First-principles data

PtAgC4N4 (Cmcm) / DFT (PBEsol) / density of electronic states g(E) within roughly 0.4 eV on either side of the Fermi level: 0.316 states/eV per atom
Mg4CdS4Se (I-4m2, no. 119), -3% (110) biaxial strain / optB86b-vdW / energy difference ΔE with respect to the unstrained lattice: 7.199 meV per atom / average in-plane stress (tensile positive): -1.623 GPa
Pt3Ta (Pm-3m, no. 221) / HSE12 / softest optical mode frequency at q = 0 (negative if unstable): 102.5 cm-1
TeSe3O (P1), +2% biaxial strain in the (010) plane / DFT (PBEsol) / softest optical mode frequency at q = 0 (negative if unstable): 35.66 cm-1